Computed values

formula	space group	system	theory	remark	result
underdense amorphous InGaZnO4 of density 4.75 g/cm³	-	O atom (bonded to 2 Ga and 1 Zn at 1.85 to 2.11 Å), defect-free, melt-quenched sample 2	r2SCAN with semicore states	such values missed their lab check; a learned potential made the glass	NQCC C_Q for ¹⁷O 5.21 MHz
Si(100)-(2×1) with two H atoms per dimer, one at each end	-	P atom (in Cl2P; bonded to 2 Cl, and to Si of the surface) of reacted PCl3 (split into Cl2P (on Si) and Cl (on Si)), adsorption density 0.85 nm⁻²	r2SCAN on r2SCAN+rVV10 geometries	other products may be lower	Q_Bader of P (ground state) 0.57 e
OH-terminated amorphous HfO2 (6.7 OH nm⁻²)	-	reaction O-H* + HfCp(NMe2)3 → O-Hf(C5H5)(NMe2)2* + HNMe2 (HfCp(NMe2)3 = (cyclopentadienyl)tris(dimethylamido)hafnium) at a full inhibitor layer of iodoethane (bound by EtI → C2H5* + I*; 1.7 per nm²), 1.19 nm² of surface per supercell	r2SCAN+rVV10	not checked against measurements; a spectator ligand has slipped on or left its metal; one patch of a glass that a learned potential made	energy change of reaction from isolated reactants to adsorbed products -1.09 eV
the reaction Mo(C6H6)2* → Mo(cyclo[CCHCHCHCHCH])(C6H6)* + H* on Mo(110) precovered with 9.1 NH per nm²	-	1.75 nm² cell	harmonic transition-state theory on rev-vdW-DF2	this method missed its lab check on clean surfaces' barriers; the layer rearranges into a higher form than its reference, and a lower one may exist; the barrier may be too high, as the path starts above the reactants' lowest state; may be too fast, as any rise to the separated fragments isn't counted	log10(k_f/s⁻¹) at 200 °C 6.7; log10(k_f/s⁻¹) at 300 °C 7.8; log10(k_f/s⁻¹) at 400 °C 8.5
α-Al2O3	R-3c	As on O's site, charge -1, no free-carrier scattering, 1e20 defects/cm³	HSE06 (partly with r2SCAN force constants) + T-matrix and Boltzmann transport	the same calculation in r2SCAN missed its lab check on dopants that give free carriers; the defect's scattering is probably a little low	average inverse phonon lifetime due to defects at 2 THz 3.9 ns⁻¹; average inverse phonon lifetime due to defects at 3 THz 69 ns⁻¹; average inverse phonon lifetime due to defects at 4 THz 150 ns⁻¹; average inverse phonon lifetime due to defects at 6 THz 320 ns⁻¹; average inverse phonon lifetime due to defects at 8 THz 220 ns⁻¹; average inverse phonon lifetime due to defects at 12 THz 250 ns⁻¹
thermal ALD, film: CoSi, starting surface: CoSi(100), mixed Co/Si termination, pulse sequence: Co2(CO)8, SiH3Cl	-	doses: 10 Pa for 2 s then 100 Pa for 10 s, with 5 s purges	a mean-field microkinetic model on rev-vdW-DF2 (worse than guessing on published processes)	this model missed its lab check; growth from the precursor alone may be false; the model has no sink for the precursor's carbon, so any that stays limits growth; self-limited growth, off the film's composition, with solid SiC favoured	net areal density of Co atoms added per cycle at 100 °C 0.92 atoms/nm²; net areal density of Si atoms added per cycle at 100 °C 0.00 atoms/nm²
gas-phase reaction GaH2(OEt) → GaH3 + MeCHO	-	-	transition-state theory on ωB97M(2)//PBE0-D3(BJ)	not checked against measurements; the saddle lies below the separated products	log10[k∞(200 °C)/s⁻¹] -1.3; log10[k∞(300 °C)/s⁻¹] 1.2; log10[k∞(400 °C)/s⁻¹] 3.0
one Ru adatom at the A step of Ni(111), the step with a square microfacet	-	-	RPBE	-	shortest distance to an Ni atom at the bottom of the step 2.43 Å; QTAIM charge at the foot of the step 0.00 e; magnitude of the Hirshfeld spin moment at the step's foot 2.11 Bohr magnetons